DFT results

crystal	case	method	remark	result
interstitial C near SiO2 on the (0001) and (000-1) faces of 4H-SiC	3.3 Å into the amorphous SiO2 from interface 1, the Si face, (0001), of 4H-SiC against SiO2, bonded to 1 O + 1 Si at charge +2, bonded to 1 O + 2 Si at charge -2	HSE06	one site in one model	net spin moment (charge state 0) 0.00 μB; length of the C atom's shortest bond, to O (charge state 0) 1.212 Å; intrinsic atomic orbital (IAO) charge of the C atom (charge state 0) -0.18 e
near-interface O vacancy in SiO2/Si3N4	z = 0.2 Å into a-Si3N4 (z = 0 at interface 1), bonding neighbors: 2 Si	HSE06	one site in one model	net spin moment (charge state 0) 0.00 μB; shortest distance across the vacancy, Si-Si (charge state 0) 2.43 Å
O vacancy with extra H and F, near the a-Al2O3/a-In3GaZn2O8 interface	a-Al2O3 side of interface 1, d = 0.4 Å	HSE06	one site in one model	net spin moment (charge state +2) 0.00 μB
Si vacancy near the interface of SiO2 on Si(001) under 1.5% biaxial tension	2.1 Å into the Si from interface 1, at a site bonded to 4 Si	HSE06	one site in one model; the defect moves or rebonds away from this site	net spin moment (charge state +1) 1 μB; shortest distance across the vacancy, Si-Si (charge state +1) 2.38 Å; largest Hirshfeld spin of one atom, on Si (charge state +1) 0.53 μB
near-interface N dangling bond back-bonded to three Ga for SiO2 on polar Al0.25Ga0.75N faces	1.1 Å deep in Al0.25Ga0.75N, interface 2, N-face (000-1) Al0.25Ga0.75N/SiO2	HSE06	one site in one model	net spin moment (charge state 0) 1 μB; length of the N atom's shortest bond, to Ga (charge state 0) 1.911 Å; intrinsic atomic orbital (IAO) charge of the N atom (charge state 0) -0.56 e; largest Hirshfeld spin of one atom, on N (charge state 0) 0.76 μB
an N vacancy near the interface of Al2O3 on GaN(0001)	0.9 Å into the GaN from interface 2, the N face, (000-1), of GaN against Al2O3, at a site bonded to 1 Al + 3 Ga	HSE06	one site in one model	net spin moment (charge state +3) 0.00 μB; shortest distance across the vacancy, Ga-Ga (charge state +3) 3.83 Å
substitutional La on the W site in freestanding 2H-WSe2 monolayer	-	HSE06	such sites, shapes and spins missed their lab check	net spin moment (charge -2) 1 μB; distance from the La atom to its nearest neighbour, Se (charge -2) 2.80 Å; Bader charge of the La atom (charge -2) 1.53 e
Sn adatom defect on a suspended 1T-SnSe2 monolayer	-	HSE06	such sites, shapes and spins missed their lab check	net spin moment (charge +2) 0.0 μB; net spin moment (charge +1) 1 μB; net spin moment (charge 0) 0.0 μB
C on In's site in free-standing monolayer InSe	-	HSE06	such sites, shapes and spins missed their lab check	net spin moment (charge -1) 0.0 μB; distance from the C atom to its nearest neighbour, Se (charge -1) 2.00 Å; Bader charge of the C atom (charge -1) -0.85 e
an O vacancy with added N near the interface of amorphous SiO2 on amorphous InGaZnO4	1.6 Å into the amorphous SiO2 from interface 1	HSE06	one site in one model	net spin moment (charge state -1) 0.00 μB; length of the N atom's shortest bond, to Si (charge state -1) 1.658 Å; intrinsic atomic orbital (IAO) charge of the N atom (charge state -1) -1.31 e
near-interfacial V_O defect with one S atom added, a-Al2O3 on a-InGaZnO4	a-Al2O3 side of interface 1, d = 5.1 Å	HSE06	one site in one model	net spin moment (charge state +1) 1 μB; length of the S atom's shortest bond, to Al (charge state +1) 2.237 Å; intrinsic atomic orbital (IAO) charge of the S atom (charge state +1) -0.15 e; largest Hirshfeld spin of one atom, on S (charge state +1) 0.42 μB
near-interfacial V_O defect with one H atom added, a-Al2O3 on a-InGaZn4O7	a-InGaZn4O7 side of interface 2, d = 0.2 Å	HSE06	one site in one model; the passivant doesn't stay bonded at the defect	net spin moment (charge state +3) 0.00 μB; length of the H atom's shortest bond, to O (charge state +3) 0.964 Å; intrinsic atomic orbital (IAO) charge of the H atom (charge state +3) 0.40 e
near-interfacial V_O defect with one S atom added, a-HfO2 on a-InGaZnO4	a-InGaZnO4 side of interface 1, d = 0.8 Å	HSE06	one site in one model	net spin moment (charge state +2) 0.00 μB; length of the S atom's shortest bond, to O (charge state +2) 1.639 Å; intrinsic atomic orbital (IAO) charge of the S atom (charge state +2) 0.07 e
Ga-substitutional Sn in freestanding ML GaS	-	HSE06	such sites, shapes and spins missed their lab check	net spin moment (charge -1) 0.0 μB; distance from the Sn atom to its nearest neighbour, S (charge -1) 2.56 Å; Bader charge of the Sn atom (charge -1) 0.78 e
near-interfacial V_O defect with one Cl atom added, a-Al2O3 on a-InGa3Zn2O8	a-InGa3Zn2O8 side of interface 1, d = 0.3 Å	HSE06	one site in one model	net spin moment (charge state +1) 0.00 μB; length of the Cl atom's shortest bond, to Zn (charge state +1) 2.358 Å; intrinsic atomic orbital (IAO) charge of the Cl atom (charge state +1) -0.31 e
substrate-free 1L 2H-MoS2 with one Br adatom	-	HSE06	such sites, shapes and spins missed their lab check	net spin moment (charge +1) 0.0 μB; distance from the Br atom to its nearest neighbour, S (charge +1) 2.17 Å; height of the Br atom above the sheet's outer atomic plane (charge +1) 2.07 Å; Bader charge of the Br atom (charge +1) 0.06 e; net spin moment (charge 0) 1 μB; distance from the Br atom to its nearest neighbour, S (charge 0) 2.64 Å
one Ar atom on free-standing graphene with a ten-atom hole (two fused rings) whose 8 rim atoms each carry one H	in its physisorption well	r2SCAN+rVV10	-	net spin moment 0.00 μB
an adatom of Ti on free-standing monolayer SnS (puckered)	-	HSE06	the same atoms are lower as another defect; such sites, shapes and spins missed their lab check	net spin moment (charge -1) 1 μB; distance from the Ti atom to its nearest neighbour, S (charge -1) 2.30 Å; Bader charge of the Ti atom (charge -1) 1.34 e; net spin moment (charge -2) 2 μB; distance from the Ti atom to its nearest neighbour, S (charge -2) 2.32 Å; Bader charge of the Ti atom (charge -2) 1.31 e
substitutional Ni on the Se site in freestanding 2H-MoSe2 monolayer	-	HSE06	such sites, shapes and spins missed their lab check	net spin moment (charge +1) 1 μB; distance from the Ni atom to its nearest neighbour, Mo (charge +1) 2.62 Å; Bader charge of the Ni atom (charge +1) 0.17 e; distance from the Ni atom to its nearest neighbour, Mo (charge 0) 2.54 Å; Bader charge of the Ni atom (charge 0) 0.09 e; distance from the Ni atom to its nearest neighbour, Mo (charge -1) 2.59 Å
near-interfacial V_O defect with one F atom added, a-HfO2 on a-In2O3	a-In2O3 side of interface 1, d = 1.3 Å	HSE06	one site in one model	net spin moment (charge state +1) 0.00 μB; length of the F atom's shortest bond, to In (charge state +1) 2.109 Å; intrinsic atomic orbital (IAO) charge of the F atom (charge state +1) -0.50 e
germanium vacancy close to the interface between SiO2 and Si0.75Ge0.25(001) strained to the Si lattice constant	7.7 Å into Si0.75Ge0.25 from interface 1, local environment 1 Ge + 3 Si	HSE06	one site in one model	net spin moment (charge state -2) 0.00 μB; shortest distance across the vacancy, Si-Si (charge state -2) 2.61 Å
an In dangling bond (backed by two P and one O) near the interface of Al2O3 on In-terminated InP(001)	0.4 Å into the InP from interface 1, the upper cation-terminated (001) face of InP against Al2O3	HSE06	one site in one model	net spin moment (charge state -1) 0.00 μB; length of the In atom's shortest bond, to O (charge state -1) 2.381 Å; intrinsic atomic orbital (IAO) charge of the In atom (charge state -1) 0.28 e
near-interfacial V_O defect containing 2 added H atoms, a-HfO2 on a-InGa3Zn2O8	a-InGa3Zn2O8 side of interface 1, d = 1.4 Å	HSE06	one site in one model	net spin moment (charge state +1) 1 μB; largest Hirshfeld spin of one atom, on In (charge state +1) 0.22 μB
interstitial H atom near the interface of a Si3N4 layer on Si(001)	interface 1, 7.2 Å deep in Si, 2 bonded Si neighbours when charged +1, 1 when charged -1	HSE06	one site in one model	net spin moment (charge state +1) 0.00 μB; length of the H atom's shortest bond, to Si (charge state +1) 1.6 Å; intrinsic atomic orbital (IAO) charge of the H atom (charge state +1) -0.12 e